Simulation summary

1. OsAl (Pm-3m), rhenium substituting for osmium: optB86b-vdW on r²SCAN geometries (remark: not checked against measurements) solution energy (against bulk Re and bulk Os) 0.71 eV
2. trimolybdenum silicide (Pm-3n), indium interstitial defect: optB86b-vdW on r²SCAN geometries (remark: not checked against measurements; it pushes an atom of Si off its site) solution energy (against bulk In) 7.60 eV
3. ruthenium monosilicide (Pm-3m), niobium substituting for ruthenium: RPBE on r²SCAN geometries (remark: not checked against measurements; may not be converged with the cell's size) solution energy (against bulk Nb and bulk Ru) 1.31 eV
4. TiSi2 (Cmcm), interstitial S, most stable site, S taken from S2 gas: r²SCAN+rVV10 on rescaled r²SCAN geometries (remark: not checked against measurements) solution energy (without zero-point energy) 4.16 eV, solution energy (with zero-point energy from r2SCAN) 4.22 eV
5. Ti<sub>2</sub>AlN (P6<sub>3</sub>/mmc), boron interstitial defect, most stable site, B next to 3 Al and 6 Ti, B taken from α-rhombohedral B: PBEsol on rescaled r²SCAN geometries (remark: not checked against measurements) solution energy (without zero-point energy) 1.01 eV
6. iridium monosilicide (Pnma), ruthenium substituting for iridium: DFT-r2SCAN (remark: not checked against measurements) solution energy (against bulk Ru and bulk Ir) 0.39 eV
7. titanium diboride (P6/mmm), gold substituting for titanium, rich limits set by the pure elements or spontaneous vacancies, ignoring other compounds: DFT-r2SCAN (remark: not checked against measurements; may not be converged with the cell's size) solution energy (Ti-rich, Au from bulk Au) 7.78 eV, solution energy (B-rich, Au from bulk Au) 4.42 eV
8. Ti<sub>2</sub>CN (I4<sub>1</sub>/amd), tin substituting for carbon, an ordered alloy: RPBE on r²SCAN geometries (remark: not checked against measurements) solution energy (against bulk Sn and diamond) 8.41 eV
9. Ta2C (P-3m1), In on C's site: RPBE on r²SCAN geometries (remark: not checked against measurements) solution energy (against bulk In and diamond) 9.69 eV
10. titanium(III) nitride (Fm-3m), indium substituting for titanium: RPBE on r²SCAN geometries (remark: not checked against measurements) solution energy (against bulk In and bulk Ti) 5.97 eV
11. copper dialuminide (I4/mcm), yttrium substituting for aluminum, rich limits set by the pure elements or spontaneous vacancies, ignoring other compounds: RPBE on r²SCAN geometries (remark: not checked against measurements) solution energy (Cu-rich, Y from bulk Y) -0.85 eV, solution energy (Al-rich, Y from bulk Y) -0.63 eV
12. an extra In atom in amorphous Zr2Al2O7, charge +2, Fermi level at mid-gap, mean over cells' lowest sites: r²SCAN+rVV10 on r²SCAN geometries (remark: not checked against measurements; a learned potential made the glass) solution energy (against bulk In) 1.04 eV, solution energy (against a free In atom) -1.61 eV